## substitutional N on the Si site near the Si(001) surface covered with SiO2, 1.5 Å into the Si from interface 2, at a site bonded to 2 O + 2 Si, Fermi level at the VBM of Si, against N2 molecules and Si
hybrid DFT (HSE06) results
remark: one site in one model; a nearby site is lower; a lower state of another sort isn't counted; includes a wider rearrangement of the stack; its rebonding leaves an atom further out short of a bond; not checked against measurements
formation energy (charge -1): 2.68 eV